{"formula": "amorphous In-Ga-Zn oxide (In:Ga:Zn = 2:2:1)", "case": "28 Ga atoms, defect-free, quenched sample 6", "xc": "LAK on r2SCAN geometries", "remark": "such values missed their lab check; a learned potential made the glass", "mean absolute ⁷¹Ga NQCC (C_Q) over all Ga nuclei [MHz]": 16.3, "average absolute ⁷¹Ga NQCC (C_Q) across the 19 sites bonded to 4 O atoms [MHz]": 16.5, "average absolute ⁷¹Ga NQCC (C_Q) across the 9 sites bonded to 5 O atoms [MHz]": 15.7}
{"formula": "InGaZnO₄ in a low-density amorphous state at 5.53 g/cm³", "case": "24 Ga atoms, defect-free, quenched sample 1", "xc": "r2SCAN", "remark": "such values missed their lab check; a learned potential made the glass", "mean absolute ⁷¹Ga NQCC (C_Q) over all Ga nuclei [MHz]": 15.5, "average absolute ⁷¹Ga NQCC (C_Q) across the 20 sites bonded to 4 O atoms [MHz]": 15.2, "average absolute ⁷¹Ga NQCC (C_Q) across the 4 sites bonded to 5 O atoms [MHz]": 17.0}
{"formula": "non-crystalline In-Ga oxide of metal composition In:Ga = 3:1", "case": "18 Ga atoms, defect-free, quenched sample 1", "xc": "LAK on r2SCAN geometries", "remark": "such values missed their lab check; a learned potential made the glass", "mean absolute ⁷¹Ga NQCC (C_Q) over all Ga nuclei [MHz]": 17.6, "average absolute ⁷¹Ga NQCC (C_Q) across the 8 sites bonded to 4 O atoms [MHz]": 20.6, "average absolute ⁷¹Ga NQCC (C_Q) across the 10 sites bonded to 5 O atoms [MHz]": 15.2}
{"formula": "amorphous In-Ga-Zn oxide (In:Ga:Zn = 3:1:2)", "case": "12 Ga atoms, defect-free, quenched sample 3", "xc": "r2SCAN", "remark": "such values missed their lab check; a learned potential made the glass", "mean absolute ⁷¹Ga NQCC (C_Q) over all Ga nuclei [MHz]": 12.5, "average absolute ⁷¹Ga NQCC (C_Q) across the 10 sites bonded to 4 O atoms [MHz]": 12.6}
{"formula": "amorphous In-Ga-Zn oxide (In:Ga:Zn = 3:1:1)", "case": "14 Ga atoms, defect-free, quenched sample 2", "xc": "r2SCAN with semicore states", "remark": "such values missed their lab check; a learned potential made the glass", "mean absolute ⁷¹Ga NQCC (C_Q) over all Ga nuclei [MHz]": 17.2, "average absolute ⁷¹Ga NQCC (C_Q) across the 7 sites bonded to 4 O atoms [MHz]": 21.0, "average absolute ⁷¹Ga NQCC (C_Q) across the 7 sites bonded to 5 O atoms [MHz]": 13.3}
{"formula": "non-crystalline In–Ga–Zn oxide with [In]:[Ga]:[Zn] = 2:1:2", "case": "14 Ga atoms, defect-free, quenched sample 1", "xc": "r2SCAN", "remark": "such values missed their lab check; a learned potential made the glass", "mean absolute ⁷¹Ga NQCC (C_Q) over all Ga nuclei [MHz]": 15.6, "average absolute ⁷¹Ga NQCC (C_Q) across the 9 sites bonded to 4 O atoms [MHz]": 14.8, "average absolute ⁷¹Ga NQCC (C_Q) across the 5 sites bonded to 5 O atoms [MHz]": 16.8}
{"formula": "non-crystalline In–Ga–Zn oxide with [In]:[Ga]:[Zn] = 5:1:3", "case": "8 Ga atoms, defect-free, quenched sample 4", "xc": "HSE06 on r2SCAN geometries", "remark": "such values missed their lab check; a learned potential made the glass", "mean absolute ⁷¹Ga NQCC (C_Q) over all Ga nuclei [MHz]": 15.3, "average absolute ⁷¹Ga NQCC (C_Q) across the 6 sites bonded to 4 O atoms [MHz]": 15.4}
{"formula": "non-crystalline In–Ga–Zn oxide with [In]:[Ga]:[Zn] = 1:3:2", "case": "36 Ga atoms, defect-free, quenched sample 5", "xc": "r2SCAN", "remark": "such values missed their lab check; a learned potential made the glass", "mean absolute ⁷¹Ga NQCC (C_Q) over all Ga nuclei [MHz]": 14.8, "average absolute ⁷¹Ga NQCC (C_Q) across the 28 sites bonded to 4 O atoms [MHz]": 15.4, "average absolute ⁷¹Ga NQCC (C_Q) across the 7 sites bonded to 5 O atoms [MHz]": 13.1}
{"formula": "amorphous In-Ga-Zn oxide (In:Ga:Zn = 5:1:6)", "case": "6 Ga atoms, defect-free, quenched sample 2", "xc": "HSE06 on r2SCAN geometries", "remark": "such values missed their lab check; a learned potential made the glass", "mean absolute ⁷¹Ga NQCC (C_Q) over all Ga nuclei [MHz]": 19.1, "average absolute ⁷¹Ga NQCC (C_Q) across the 5 sites bonded to 4 O atoms [MHz]": 18.2}
{"formula": "non-crystalline In–Ga–Zn oxide with [In]:[Ga]:[Zn] = 4:2:3", "case": "16 Ga atoms, defect-free, quenched sample 2", "xc": "r2SCAN", "remark": "such values missed their lab check; a learned potential made the glass", "mean absolute ⁷¹Ga NQCC (C_Q) over all Ga nuclei [MHz]": 15.4, "average absolute ⁷¹Ga NQCC (C_Q) across the 12 sites bonded to 4 O atoms [MHz]": 14.8, "average absolute ⁷¹Ga NQCC (C_Q) across the 4 sites bonded to 5 O atoms [MHz]": 17.0}
{"formula": "amorphous-phase Ga₂O₃", "case": "72 Ga atoms, defect-free, quenched sample 3", "xc": "r2SCAN with semicore states", "remark": "such values missed their lab check; a learned potential made the glass", "mean absolute ⁷¹Ga NQCC (C_Q) over all Ga nuclei [MHz]": 18.8, "average absolute ⁷¹Ga NQCC (C_Q) across the 29 sites bonded to 4 O atoms [MHz]": 19.3, "average absolute ⁷¹Ga NQCC (C_Q) across the 40 sites bonded to 5 O atoms [MHz]": 18.5, "average absolute ⁷¹Ga NQCC (C_Q) across the 3 sites bonded to 6 O atoms [MHz]": 18.2}
{"formula": "amorphous In-Ga-Zn oxide (In:Ga:Zn = 10:1:1)", "case": "6 Ga atoms, defect-free, quenched sample 4", "xc": "HSE06 on r2SCAN geometries", "remark": "such values missed their lab check; a learned potential made the glass", "mean absolute ⁷¹Ga NQCC (C_Q) over all Ga nuclei [MHz]": 13.3, "average absolute ⁷¹Ga NQCC (C_Q) across the 5 sites bonded to 4 O atoms [MHz]": 13.6}